Q: What does Boltzmann transport at a constant relaxation time (r2SCAN's bands fitted to HSE06's, with spin-orbit coupling) give for orthorhombic As2S3 [Pnma] (temperature: 600, bands: hse06, doping: 21)?
A: The Seebeck coefficient with 10²¹ electrons per cm³ at 600 K from the bands alone is -34 μV/K, the conductivity mass with 10²¹ electrons per cm³ at 600 K is 0.55 mₑ, the complexity factor with 10²¹ electrons per cm³ at 600 K is 1.1, the peak power factor with electrons at 600 K for 10 fs is 27.6 μW/(cm K²), the peak power factor with electrons at 600 K for 10 fs along the best axis is 76.0 μW/(cm K²) and the ratio of the best axis's peak power factor with electrons at 600 K to the worst axis's at that doping is 107.8.